Computed values

| crystal | symmetry | system | method | result |
|---|---|---|---|---|
| orthorhombic AlIn₂Mg₃P₃Se₂S | Pmc2₁ | - | r²SCAN+rVV10 | magnetic moment 0.0 μB/atom |
| CdSi12O24 | Cm | - | r²SCAN | formation energy -2.9 eV/atom |
| SrCr2O4 | Pmmn | - | r²SCAN+U | largest atomic moment 2.41 μB; magnetisation 0.00 T; lead of parallel spins over the best other order -29 meV per magnetic atom |
| trigonal CuZnTi₄N₃ (copper zinc titanium nitride) | P3m1 | - | r²SCAN | volume 11 Å³/atom |
| Li2PtAl2 | I4/mmm | - | r²SCAN | magnetic moment 0.0 μB/atom |
| orthorhombic ThY₂Ge₂Te | Pmmn | (001) surface plane | r²SCAN | surface energy 0.3 J/m2 |
| monoclinic Cu₂GaS₃ (copper gallium sulfide) | Cc | (010) surface plane | r²SCAN | adsorption energy of whole H2O in r2SCAN -0.98 eV |
| TiGeO4 | Cmcm | - | HSE06 | formation energy -2.3 eV/atom |